First-principles data

orthorhombic Ca2PuO6 (Pnnm) by HSE06 -> calculated E_g (direct) 2.43 eV
rhombohedral SrTi(BO3)2 (R-3) by HSE06 -> calculated E_g (direct) 4.95 eV, calculated band gap with SOC 4.83 eV
monoclinic Cs2NbSe2S (C2/m) by HSE06 -> calculated E_g (direct) 2.07 eV, calculated band gap with SOC 1.83 eV
monoclinic In3TeCl7 (Cm) by HSE06 -> calculated E_g (direct) 3.05 eV, calculated band gap with SOC 2.91 eV, calculated min. direct gap (incl. SOC) 2.93 eV
YSc3Te6 (P21/m) by HSE06 -> calculated E_g (direct) 0.63 eV, calculated band gap with SOC 0.43 eV, calculated min. direct gap (incl. SOC) 0.45 eV
CdSe (Fm-3m) by GW (G₀W₀@HSE06) -> calculated E_g (direct) 1.98 eV, Z factor at the valence band edge 0.79, quasiparticle weight at the conduction band minimum 0.81; vs measured: CdSe (P63mc): band gap 1.74 eV (300 K)
cubic Sr2PdTiO6 (Fm-3m) by HSE06 -> calculated E_g (direct) 2.40 eV, calculated band gap with SOC 2.36 eV
orthorhombic C6H5AgN2O2S (P2_12_12_1) by HSE06 -> calculated E_g (direct) 3.40 eV, calculated band gap with SOC 3.36 eV
Am3CmZr4O14 (R-3m) by HSE06 -> calculated E_g (direct) 3.12 eV
rhombohedral Ni3PtO6 (R3) by HSE06 -> calculated E_g (direct) 0.27 eV
monoclinic Rb4ThMo4O16 (C2/c) by HSE06 -> calculated E_g (direct) 5.15 eV, calculated band gap with SOC 5.15 eV, calculated min. direct gap (incl. SOC) 5.15 eV
hexagonal ordered W0.25Mo0.75Se2 (P-6m2) by GW (G₀W₀@r2SCAN) -> calculated E_g (direct) 1.72 eV, Z factor at the valence band edge 0.75, quasiparticle weight at the conduction band minimum 0.76, calculated band gap with SOC 1.26 eV, calculated min. direct gap (incl. SOC) 1.47 eV
triclinic C9H9N3O5 (P-1) by HSE06 -> calculated E_g (direct) 3.24 eV, calculated band gap with SOC 3.24 eV
Ag3TaTe4 (P-43m) by HSE06 -> calculated E_g (direct) 2.29 eV, calculated band gap with SOC 1.75 eV, calculated min. direct gap (incl. SOC) 2.25 eV
BiNbF10 (P-1) by HSE06 -> calculated E_g (direct) 4.94 eV, calculated band gap with SOC 4.99 eV, calculated min. direct gap (incl. SOC) 4.99 eV
monoclinic ordered Sn0.5Ge0.5S (Pm) by HSE06 -> calculated E_g (direct) 1.16 eV, calculated band gap with SOC 0.43 eV, calculated min. direct gap (incl. SOC) 1.13 eV